First-principles data

Ta2Mo3C5 (P-6m2), O substituting for C (site 3 of 3), 6.67% O
functional: PBEsol
density of states within about 0.4 eV of the Fermi energy: 0.371 states/eV per atom

Pt1 S4 Sn1 (C2/m, #12), atomically thin sheet, 3L
functional: HSE06
computed minimum direct energy gap: 1.871 eV

Ge2 Ni2 Sr1(101) slab (I4/mmm, #139), 11.5 Å thick layer
functional: r2SCAN
density of states within about 0.2 eV of the Fermi energy: 0.623 states/eV per atom

TaWGe2Si2 (C2/m), (100) surface, 16.4 Å film
functional: PBE
electron work function: 4.26 eV

Mo1 Nb1(010) slab (Cmmm, #65), 11.5 Å thick layer
functional: PBEsol
electron work function: 4.59 eV

AgBiS2 (R-3m), (11-20) surface, 4.0 Å film
functional: PBE
ionisation energy: 4.81 eV

Ge1 Ni1 Pt1 Si1(010) slab (P21/m, #11), 3.6 Å thick layer
functional: r2SCAN
surface formation energy: 1.14 J/m^2

S4 Ta1 W1 (P-6m2, #187), substitutional Cr impurity at the W site (CrW), substituted fraction x = 1/4
functional: PBE+D3(BJ)
remark: doubtful
lattice constant a: 3.216 angstrom
c-axis lattice parameter: 11.99 angstrom
average nearest-neighbor distance at the 6-coordinate dopant site: 2.346 angstrom
relative change in volume per atom: -1.030 %

cassiterite (SnO2), (100) surface, 4.8 Å thick layer
functional: PBE+D3
surface formation energy: 1.31 J/m^2

Cl2 In1 Te2 Y1 (Pc, #7)
functional: LDA
harmonic mean of the directional hole effective masses: 0.715 m₀

Mg1 O2 Sn1 (P21/m, #11), neutral O monovacancy (VO) (next to 4 Sn), 32-site supercell
functional: PBE+D3(BJ)
average outward displacement of the defect's nearest neighbors: -0.086 angstrom
maximum displacement of a host atom from its unrelaxed position: 0.174 angstrom

BiSbSeTe2 (R3m)
functional: PBE+D3
remark: doubtful: the gap is so narrow that the bands may be inverted
harmonic mean of the directional hole effective masses: 0.085 m₀

Al2 As2 In1 P1(100) slab (Imm2, #44), 8.2 Å thick layer
functional: HSE06@PBE
computed E_gap: 1.92 eV

Ge3 N8 Si3 (Pm, #6)
functional: r2SCAN
remark: doubtful: it includes the strain energy of another functional's geometry
formation energy: -0.73 eV atom⁻¹

Al4 Cu1, film with its surfaces parallel to the (001) planes, roughly 12 Å in thickness, corresponding to a {311} face of the cubic parent
functional: PBEsol
electron work function: 4.31 eV

cubic InN
functional: PET-OMat-S (machine-learned potential)
maximum zone-centre phonon frequency ω_max of the modelled cell: 540.4 1/cm